Simulation summary

O₃ on O-precovered Ir(111) (9.7 O/nm²), 1.03 nm² cell
functional: rev-vdW-DF2
remark: the layer rearranges into a higher form than its reference, and a lower one may exist; it may split as it lands; the search may have missed a lower arrangement of the layer
d(O_ads–Ir_surf), shortest: 2.00 angstrom
longest O-O bond length in the adsorbate: 1.43 angstrom